{"compound": "Mg5SSe4", "space_group": "Immm", "method": "PET-OMAD-S (machine-learned potential)", "E_form [eV/atom]": -1.3}
{"compound": "ZnCaAsF", "space_group": "P4/nmm", "method": "PBEsol", "E_form [eV/atom]": -1.9}
{"compound": "Mg2Na2SbAs", "space_group": "P4mm", "system": "1 + 1 superlattice", "method": "PBEsol", "cell volume per atom [A^3/atom]": 25}
{"compound": "Co2WMo5", "space_group": "P-4m2", "method": "EAM (force field)", "B_0 [GPa]": 228}
{"compound": "titanium aluminide", "space_group": "Fd-3m", "method": "AM05", "cell volume per atom [A^3/atom]": 16}
{"compound": "Fe2MnGe3", "space_group": "Cmmm", "method": "HSE03", "remark": "doubtful", "cell volume per atom [A^3/atom]": 16}
{"compound": "NaIn2GaI4", "space_group": "P2/m", "system": "+1.5% uniaxial strain along [001]", "method": "PBEsol", "E(ε) − E(0) [meV/atom]": 0.343, "uniaxial stress (+ tensile, − compressive) [GPa]": 0.205}
{"compound": "MnVSe2", "space_group": "P-4m2", "method": "LDA", "near-Fermi-level density of states (DOS, window half-width ≈ 0.4 eV) [states/eV per atom]": 0.550, "maximum local spin moment [Bohr magnetons]": 1.718}
{"compound": "MoHf2Sb", "space_group": "P4/mmm", "method": "PBEsol", "near-Fermi-level density of states (DOS, window half-width ≈ 0.2 eV) [states/eV per atom]": 0.691, "Fermi-surface average of v_F [10⁵ m/s]": 4.291, "Hill shear modulus [GPa]": 66.02, "Hill-averaged Young's modulus [GPa]": 172.6, "elastic modulus C11 [GPa]": 226.6, "elastic modulus C12 [GPa]": 123.7}
{"compound": "InBaSiF", "space_group": "P4/nmm", "method": "PET-MAD-S 1.6 (machine-learned potential)", "E_form [eV/atom]": -1.7}
{"compound": "Nb2YGe2", "space_group": "I4/mmm", "method": "PET-OMat-S (machine-learned potential)", "E_form [eV/atom]": -0.6}
{"compound": "titanium triselenide", "space_group": "P21/m", "method": "r²SCAN+D3(BJ)", "E_form [eV/atom]": -1.0}
{"compound": "Al3InP3As", "space_group": "Pmm2", "system": "+1.5% biaxial strain in the (001) plane", "method": "r²SCAN+D3(BJ)", "ε(0)": 10}
{"compound": "TlRhTiMg", "space_group": "F-43m", "method": "PBEsol", "elastic modulus C44 [GPa]": 48.82, "ν_VRH": 0.425}
{"compound": "GaIn2NAs2", "space_group": "P3m1", "method": "r2SCAN", "min. optical phonon freq. at Γ (imag. as negative) [cm-1]": 39.10}
{"compound": "In2CuAgTe4", "space_group": "I-4", "system": "at 1 GPa", "method": "PET-OMat-S+D3(BJ) (machine-learned potential)", "min. optical phonon freq. at Γ (imag. as negative) [cm-1]": 27.49}
{"compound": "GaFrS2", "space_group": "C2/c", "method": "r2SCAN", "remark": "without LO-TO splitting", "ω_max(Γ) [cm-1]": 389}
{"compound": "Y2WMo", "space_group": "P4mm", "method": "PBEsol", "cell volume per atom [A^3/atom]": 22}
{"compound": "TlZr2", "space_group": "I4/mmm", "method": "PBEsol", "remark": "without LO-TO splitting", "ω_max(Γ) [cm-1]": 190}
{"compound": "CaZn3SeTeS2", "space_group": "Pmm2", "method": "GLLB-SC", "effective mass of electrons [m_0]": 0.21}
{"compound": "PdNi2Ge", "space_group": "P4/mmm", "method": "r²SCAN+rVV10", "near-Fermi-level density of states (DOS, window half-width ≈ 0.2 eV) [states/eV per atom]": 0.510, "Fermi-surface average of v_F [10⁵ m/s]": 1.751}
{"compound": "PbNb2", "space_group": "I4/mmm", "method": "LDA", "cell volume per atom [A^3/atom]": 19}
{"compound": "VTiSi", "space_group": "P4/nmm", "system": "+2% uniaxial strain along [100]", "method": "r2SCAN", "min. optical phonon freq. at Γ (imag. as negative) [cm-1]": 167.3}
{"compound": "SrGeP2", "space_group": "I-42d", "method": "PBEsol", "θ_D from elastic constants [K]": 236.5}
{"compound": "NbVSiGe", "space_group": "Pmm2", "method": "r²SCAN-L", "cell volume per atom [A^3/atom]": 15}
{"compound": "AlZnCl4", "space_group": "P-1", "method": "rVV10", "cell volume per atom [A^3/atom]": 26}
{"compound": "Nb2Ca3O8", "space_group": "C2/m", "method": "HSE06", "E_form [eV/atom]": -3.0}
{"compound": "Sn2Ga4TeS", "space_group": "I-4", "method": "PET-MAD-S 1.6 (machine-learned potential)", "Hill shear modulus [GPa]": 22.21, "Hill-averaged Young's modulus [GPa]": 56.62, "maximum zone-centre vibrational frequency of the computational cell [cm-1]": 238.7, "mixing energy relative to Ga2SnTe and Ga2SnS in the I-42d structure [meV/atom]": 13.08, "ν_VRH": 0.275, "polycrystalline P-wave velocity [km/s]": 3.753}
{"compound": "HfPtNiSi2", "space_group": "I-4m2", "method": "HSE12", "remark": "without LO-TO splitting", "ω_max(Γ) [cm-1]": 532}
{"compound": "HfTaTi2N4", "space_group": "Pmm2", "method": "PBEsol", "remark": "without LO-TO splitting", "ω_max(Γ) [cm-1]": 697}
{"compound": "In2AuAgZr8", "space_group": "C2/m", "system": "+2% biaxial strain in the (001) plane", "method": "HSE06", "near-Fermi-level density of states (DOS, window half-width ≈ 0.4 eV) [states/eV per atom]": 0.781, "mean in-plane stress (negative in compression) [GPa]": 0.871}
{"compound": "Al5Cu4Ir", "space_group": "P4/m", "method": "LDA", "cell volume per atom [A^3/atom]": 13}